Calculated properties

According to r2SCAN, tetragonal Ca3MgO4 (P4/mmm, #123) has an average atomic basin volume of calcium from Bader analysis of 11.2 Å³, an average atomic basin volume of magnesium from Bader analysis of 5.4 Å³ and an average atomic basin volume of oxygen from Bader analysis of 15.9 Å³.

At the r2SCAN level, CaZn2Ti2O7 (Imm2) shows an average atomic basin volume of calcium from Bader analysis of 12.1 Å³, an average atomic basin volume of zinc from Bader analysis of 9.9 Å³, an average atomic basin volume of titanium from Bader analysis of 7.3 Å³ and an average atomic basin volume of oxygen from Bader analysis of 13.5 Å³.

At the r2SCAN+rVV10 level, monoclinic Np2SnCl8 (C2/m, #12) shows an average atomic basin volume of neptunium from Bader analysis of 20.4 Å³, an average atomic basin volume of tin from Bader analysis of 22.2 Å³ and an average atomic basin volume of chlorine from Bader analysis of 28.6 Å³.

At the r2SCAN level, PdCuAuGa (Pmmm) shows an average atomic basin volume of palladium from Bader analysis of 16.2 Å³, an average atomic basin volume of copper from Bader analysis of 11.3 Å³, an average atomic basin volume of gold from Bader analysis of 18.6 Å³ and an average atomic basin volume of gallium from Bader analysis of 12.1 Å³.

According to r2SCAN, monoclinic Zr3Co2Si4 (C2/m, #12) has an average atomic basin volume of zirconium from Bader analysis of 13.9 Å³, an average atomic basin volume of cobalt from Bader analysis of 13.7 Å³ and an average atomic basin volume of silicon from Bader analysis of 17.2 Å³.

At the r2SCAN level, monoclinic LuRhF7 (P21, #4) shows an average atomic basin volume of lutetium from Bader analysis of 11.2 Å³, an average atomic basin volume of rhodium from Bader analysis of 10.5 Å³ and an average atomic basin volume of fluorine from Bader analysis of 13.9 Å³.

According to r2SCAN+rVV10, triclinic Li3BiO(OH)4·2H2O (P-1, #2) has an average atomic basin volume of lithium from Bader analysis of 3.1 Å³, an average atomic basin volume of bismuth from Bader analysis of 21.2 Å³, an average atomic basin volume of oxygen from Bader analysis of 15.4 Å³ and an average atomic basin volume of hydrogen from Bader analysis of 1.8 Å³.

At the r2SCAN level, cubic Na3AuIn2 (Fd-3m, #227) shows an average atomic basin volume of sodium from Bader analysis of 12.5 Å³, an average atomic basin volume of gold from Bader analysis of 31.4 Å³ and an average atomic basin volume of indium from Bader analysis of 42.7 Å³.

At the r2SCAN level, trigonal Tl2TiF6 (P-3m1, #164) shows an average atomic basin volume of thallium from Bader analysis of 26.8 Å³, an average atomic basin volume of titanium from Bader analysis of 6.5 Å³ and an average atomic basin volume of fluorine from Bader analysis of 14.2 Å³.

According to r2SCAN, Nb4SnC2As (P-6m2) has an average atomic basin volume of niobium from Bader analysis of 13.2 Å³, an average atomic basin volume of tin from Bader analysis of 24.7 Å³, an average atomic basin volume of carbon from Bader analysis of 11.8 Å³ and an average atomic basin volume of arsenic from Bader analysis of 20.0 Å³.

According to r2SCAN, orthorhombic Ho2Pt (Pnma, #62) has an average atomic basin volume of holmium from Bader analysis of 18.4 Å³ and an average atomic basin volume of platinum from Bader analysis of 36.0 Å³.

At the r2SCAN level, wurtzite boron arsenide shows an average atomic basin volume of boron from Bader analysis of 8.7 Å³ and an average atomic basin volume of arsenic from Bader analysis of 18.6 Å³.

According to r2SCAN, MgAu2In (Pm) has an average atomic basin volume of magnesium from Bader analysis of 6.4 Å³, an average atomic basin volume of gold from Bader analysis of 26.8 Å³ and an average atomic basin volume of indium from Bader analysis of 18.5 Å³.

According to r2SCAN, tetragonal Sr2Au4ZnGa3 (P-4m2, #115) has an average atomic basin volume of strontium from Bader analysis of 18.9 Å³, an average atomic basin volume of gold from Bader analysis of 27.2 Å³, an average atomic basin volume of zinc from Bader analysis of 15.9 Å³ and an average atomic basin volume of gallium from Bader analysis of 16.9 Å³.

According to r2SCAN, monoclinic Y2Ru2B2C (C2/m, #12) has an average atomic basin volume of yttrium from Bader analysis of 14.8 Å³, an average atomic basin volume of ruthenium from Bader analysis of 17.6 Å³, an average atomic basin volume of boron from Bader analysis of 13.6 Å³ and an average atomic basin volume of carbon from Bader analysis of 12.4 Å³.

At the r2SCAN level, Mg2Pd5Zn5 (C2/m) shows an average atomic basin volume of magnesium from Bader analysis of 5.7 Å³, an average atomic basin volume of palladium from Bader analysis of 19.8 Å³ and an average atomic basin volume of zinc from Bader analysis of 13.3 Å³.

At the r2SCAN+U level, monoclinic RaCr(PO4)2 (C2/m, #12) shows an average atomic basin volume of radium from Bader analysis of 28.4 Å³, an average atomic basin volume of chromium from Bader analysis of 6.7 Å³, an average atomic basin volume of phosphorus from Bader analysis of 2.8 Å³ and an average atomic basin volume of oxygen from Bader analysis of 15.1 Å³.

According to r2SCAN+rVV10, tetragonal Tl4GaI5 (I4, #79) has an average atomic basin volume of thallium from Bader analysis of 33.4 Å³, an average atomic basin volume of gallium from Bader analysis of 26.0 Å³ and an average atomic basin volume of iodine from Bader analysis of 49.0 Å³.

At the r2SCAN level, tetragonal NiPt9Cu2 (P4/mmm, #123) shows an average atomic basin volume of nickel from Bader analysis of 9.8 Å³, an average atomic basin volume of platinum from Bader analysis of 15.9 Å³ and an average atomic basin volume of copper from Bader analysis of 9.9 Å³.

At the r2SCAN level, hexagonal La3Sc2Ge3 (P63/mcm, #193) shows an average atomic basin volume of lanthanum from Bader analysis of 26.4 Å³, an average atomic basin volume of scandium from Bader analysis of 14.4 Å³ and an average atomic basin volume of germanium from Bader analysis of 33.5 Å³.

At the r2SCAN level, tetragonal La4Ag3Au (P4/mmm, #123) shows an average atomic basin volume of lanthanum from Bader analysis of 24.4 Å³, an average atomic basin volume of silver from Bader analysis of 30.5 Å³ and an average atomic basin volume of gold from Bader analysis of 31.6 Å³.

At the r2SCAN level, PtAu14Sn (Amm2) shows an average atomic basin volume of platinum from Bader analysis of 18.4 Å³, an average atomic basin volume of gold from Bader analysis of 17.7 Å³ and an average atomic basin volume of tin from Bader analysis of 15.9 Å³.

According to r2SCAN, orthorhombic HfTiIr (Imma, #74) has an average atomic basin volume of hafnium from Bader analysis of 15.3 Å³, an average atomic basin volume of titanium from Bader analysis of 11.7 Å³ and an average atomic basin volume of iridium from Bader analysis of 24.5 Å³.

At the r2SCAN level, monoclinic Ba3Pd3Au (C2/m, #12) shows an average atomic basin volume of barium from Bader analysis of 28.7 Å³, an average atomic basin volume of palladium from Bader analysis of 30.4 Å³ and an average atomic basin volume of gold from Bader analysis of 29.0 Å³.